* KLaSn2O6 in P4/mmm: RPBE+D3 calculated direct band gap 1.792 eV